Calculated properties

Sn3Ge2Si7 (Cm, no. 8) by DFT-HSE06 => calculated Eg 0.3 eV
CaPdAlSi2 (I-4m2, no. 119) by DFT-HSE06 => calculated Eg 0.0 eV
half-Heusler HfPtGe, +2.4% uniaxial strain along [001] by optB88-vdW => calculated Eg 0.9 eV
C54 titanium digermanide (Fddd, no. 70) by TASK => calculated Eg 0.0 eV [measured: band gap 0 eV (metallic, no gap)]
LaAuGa3 (I4mm) by vdW-DF2 => calculated Eg 0.0 eV
BaZnO2 (P3121), -3% uniaxial strain along [1-100] by DFT-HSE06 => calculated Eg 3.9 eV
yttrium diselenide (C2/m, no. 12) by DFT (LDA) => calculated Eg 1.3 eV
ZrRu2Sn (Fm-3m) by SCAN (remark: doubtful: so small a gap may close between the k-points) => calculated Eg 0.1 eV
SrLaAgAl (F-43m, no. 216) by DFT-HSE06 => calculated Eg 0.0 eV
In2Al2As3Bi (Pmm2, no. 25) by DFT-HSE06 => calculated Eg 0.2 eV
ordered Cd0.75Mg0.25Se0.25Te0.75 (Pmm2, no. 25) by DFT-HSE06 => calculated Eg 1.8 eV
Cs2MgPbS4 (I-42m, no. 121) by DFT-HSE06 => calculated Eg 2.6 eV